Computed values

Q: What does PBE+D3 give for neutral Te$_\text{Ga}$ (site 3 of 3) in a sheet of gallium telluride (GaTe) (36-atom cell) (remark: doubtful)?
A: The ionization energy is 4.67 eV.

Task: estimate the r²SCAN result for neutral V$_\text{O}$ (site 2 of 2) in layered Li$_2$MnO$_3$ (36-atom cell).
Answer: net spin moment of the cell 0.000 μB and largest spin moment on one atom 2.916 μB